Ta at the (11-24)[1-100] symmetric tilt grain boundary in hcp Ru, 1.55 solute atoms per nm²
functional: RPBE
remark: the same calculation in r2SCAN missed its lab check
lowest segregation energy E_seg,min with respect to the most stable solute site in bulk Ru (negative if bound): -0.42 eV